DFT results

crystal  space group  case  method  remark  result
W on free-standing divacancy graphene  -  -  RPBE on r2SCAN+rVV10 geometries  not checked against measurements; assumes that the spin changes freely; leaving the opening costs more  ΔE‡ for passage through the sheet, relative to the landing site 1.73 eV
vacancy-compensated Gd-doped Pca2₁ HfO2, Gd on 12.5% of cation sites and vacancies on 3.12% of O sites  -  stress-free, one quasi-random Hf28Gd4O62 cell, uniform polarization reversal with the polar and spacer layers swapping roles  DFT (PBEsol)  not checked against measurements  ΔE_sw (switching barrier) 47.5 meV per formula unit; relative energy of the reversed state (initial state = 0, dopants not redistributed) 43.8 meV per formula unit; spontaneous polarisation along c, taken as half the switched charge 42.3 μC/cm2
the gas-phase reaction Ni(CO)3(CNMe) → Ni(CO)2(CNMe) + CO  -  CNMe: methyl isocyanide  a collision-limit estimate on r2SCAN-D4//PBE0-D3(BJ)  not checked against measurements  upper limit of log10 k∞ (k∞ in s⁻¹) at 200 °C 3.3; upper limit of log10 k∞ (k∞ in s⁻¹) at 300 °C 5.9; upper limit of log10 k∞ (k∞ in s⁻¹) at 400 °C 7.7
reaction of the F⁻ anion with Si(OSiH3)F2–OSiH3 (model compound for SiO2) that cleaves the Si–O linkage in water  -  3 further explicit waters, etchant at 1 mol/L, associative path  r2SCAN-D4/SMD//B3LYP-D4  this method missed its lab check  free energy of the pre-reaction complex with respect to the isolated reactants at 25 °C 13.9 kJ mol⁻¹; ΔG for forming the first intermediate, an adduct, from the separate reactants at 25 °C -10.1 kJ mol⁻¹; ΔG‡(TS2) with respect to the separated reactants for Si–O bond formation at 25 °C 11.2 kJ mol⁻¹; G_rel of intermediate 2 (adduct, 25 °C, reference: reactants at infinite separation) 3.4 kJ mol⁻¹; free energy at 25 °C of the third activated complex (3 hydrogen transfers) with the separated reactants taken as zero 31.0 kJ mol⁻¹; Gibbs energy ΔG at 25 °C of the third intermediate (an adduct) referenced to infinitely separated reactants 27.0 kJ mol⁻¹
breaking of the Si-O bond in a cluster model of SiO2, SiF3-OSi(OH)F2, by HF with H3O⁺ participation in the aqueous phase  -  3 further explicit waters, etchant at 1 mol/L, its parts already together, associative path  LC-ωPBE-D3(BJ)/SMD//B3LYP-D4  this method missed its lab check  free energy of the pre-reaction complex with respect to the isolated reactants at 25 °C 29.2 kJ mol⁻¹; first transition-state free energy referenced to the reactants at infinite separation (silicon–fluorine bond formation, 25 °C) 44.7 kJ mol⁻¹; ΔG for forming the first intermediate, an adduct, from the separate reactants at 25 °C 19.5 kJ mol⁻¹; ΔG‡(TS2) with respect to the separated reactants for Si–O bond formation at 25 °C 37.3 kJ mol⁻¹; G_rel of intermediate 2 (adduct, 25 °C, reference: reactants at infinite separation) 27.9 kJ mol⁻¹; Gibbs energy ΔG at 25 °C of the third intermediate (an adduct) referenced to infinitely separated reactants 32.1 kJ mol⁻¹
β-Ga2O3  -  defect pair of N incorporated on the O sublattice and N incorporated on the O sublattice, charge -1, spin 1/2, on the O site with 3 Ga at a mean 1.87 Å and the O site with 3 Ga at a mean 1.87 Å, about C2h symmetry, nucleus: O with 4 Ga at 1.88 to 2.15 Å, 2.88 Å from the atom with the most spin, mean of 4 alike  DD-PBE0 on HSE06 geometries  this charge is never the stable one; the sign means little, as η is near 1  oxygen-17 quadrupole coupling constant (QCC) -2.12 MHz
WSi2  I4/mmm  freestanding 1.19 nm (101) film, 12 atomic layers, both faces Si-terminated and cut 0.99 Å above the next W layer  PBEsol on rescaled r2SCAN geometries  -  electronic density of states at the Fermi energy, N(E_F) 0.461 states/(eV atom)
the reaction SiH3OH* → SiH2OH* + H* on Mo(321)  -  -  harmonic transition-state theory on RPBE//rev-vdW-DF2  it probably has a faster way to split  base-10 logarithm of the forward reaction rate constant in s⁻¹ at 200 °C 13.0; base-10 logarithm of the forward reaction rate constant in s⁻¹ at 300 °C 13.1; base-10 logarithm of the forward reaction rate constant in s⁻¹ at 400 °C 13.1; common logarithm of the rate constant of the back reaction in s⁻¹ per site, at 300 °C and unit coverages 2.8; reactive sticking coefficient at 300 °C (log10) 0.0
bare TiN(100)  -  Cl atom (bonded to Ti of the surface; one of 2 alike) of the adsorbed product of the step HfCl3* → HfCl2* + Cl* (earlier: HfCl4 dissociates at its bond to Cl), coverage 0.86 per nm²  r2SCAN ΔSCF on r2SCAN+rVV10 geometries  not checked against measurements; the product may have lower forms  chemical shift of the chlorine 2p3/2 binding energy relative to chlorine bonded to hafnium in HfCl4 vapour, corrected by adding the work function of the adsorbate-free surface -5.48 eV; Cl 2p3/2 initial-state shift vs. Hf-bound Cl in HfCl4(g), adsorbate-free surface work function added -3.17 eV; screening term in ΔE_B(Cl 2p3/2) relative to Hf-bound Cl in HfCl4(g), with the adsorbate-free work function φ added to the Fermi-referenced E_B -2.31 eV
rutile GeO2  P4_2/mnm  S incorporated on the O sublattice, neutral, 1e20 defects/cm³, 300 K, relaxation-time approximation  PBEsol (partly with r2SCAN force constants) + T-matrix and Boltzmann transport  the same calculation in r2SCAN missed its lab check  phonon frequency f_50 at 50% of the accumulated κ_ph 3.6 THz; phonon mean free path ℓ at which the normalised accumulated κ is 50% 55 nm
InGaZnO4 (amorphous, low density, 5.24 g/cm³)  -  O atom (bonded to 1 In, 1 Ga and 2 Zn; to 1 In, 1 Ga and 1 Zn without the defect; 3.09 Å from the defect) at interstitial H (charge -1; as a hydroxyl; nearest metals Ga at 2.4 Å, Zn at 2.8 Å, In at 2.9 Å, Ga at 3.0 Å and Ga at 3.2 Å)  DFT (r2SCAN)  such values missed their lab check; a learned potential made the glass; it may ionize in a larger cell; metals trap two of the electrons, and in HSE06 such forms are almost never as stable as charge +1; includes a lasting rearrangement of the glass  ¹⁷O quadrupole coupling constant (C_Q) -2.95 MHz; quadrupole asymmetry parameter η 0.20
hydroxylated m-HfO2(-111) with terminal and bridging OH coverages of 2.3 and 2.3 nm⁻²  -  N atom (bonded to C and N, and to Hf of the surface) of intact adsorbed 1,2,4-triazole, coverage 0.76 per nm²  r2SCAN ΔSCF on r2SCAN+rVV10 geometries  its lab check passed, but had no case like this  N 1s core-level binding energy (CLBE, from the surface's pre-adsorption vacuum level, aligned to one measured peak) 405.43 eV
monoclinic (P21/c) Hf0.5Zr0.5O2  -  clamped to the polar phase's (001) plane at -1% biaxial strain, in its own lowest orientation, one quasi-random Hf16Zr16O64 cell  r2SCAN+rVV10  -  β angle 98.3 °; volume per cation site 34.01 Å^3; mean of the two in-plane normal stresses (positive in tension) -5.2 GPa
layered hexagonal AlN (layers constrained to be planar) co-doped with 4.17% Hf on the cation sublattice and 4.17% C on the anion sublattice  -  stress-free, one quasi-random Al46Hf2C2N46 cell  DFT (r2SCAN)  not checked against measurements  a-axis length 3.315 Å; unit-cell dimension along the c axis 4.195 Å
α-cristobalite SiO2(101) with 4.9 single silanols per nm²  -  N atom (in C6H18HfN3; bonded to 2 C and Hf; one of 3 alike) of the adsorbed product of the step O-H* + HfCp(NMe2)3 → O-Hf(NMe2)3* + CpH, coverage 0.61 per nm²  r2SCAN on r2SCAN+rVV10 geometries  the product may have lower forms  Bader effective charge of nitrogen in the ground state -1.31 e; Bader charge of N with the core hole (hole charge included) -1.20 e; ΔN_Bader of the adsorbate (core-hole state minus ground state, overestimates charge transfer) 0.11; difference between the highest and lowest initial-state N 1s shifts of like atoms 0.36 eV
Si-rich a-SiN:H with 13 at.% H (Si52N56H16 model)  -  one H2O molecule, at one cell's lowest site, centred 2.38 Å from the nearest atom of the undisturbed glass, closest contact H to N 2.06 Å, at rest  r2SCAN+rVV10  the glass is a bond-switching model; for the intact gas, which may also react with the glass  harmonic wavenumber ν̃ of the 7th highest guest mode in a rigid glass matrix 170 cm-1; harmonic wavenumber ν̃ of the 8th highest guest mode in a rigid glass matrix 130 cm-1; harmonic wavenumber ν̃ of the 9th highest guest mode in a rigid glass matrix 100 cm-1